Q: What does r2SCANh give for orthorhombic ordered Rb0.5K0.5HgSbTe2.5Se0.5 [Pmn21]?
A: The net magnetization is 0.0 Bohr magnetons per atom.

Task: estimate the PBEsol result for orthorhombic FeBaN3 [Cmcm].
Answer: formation energy -0.5 eV/atom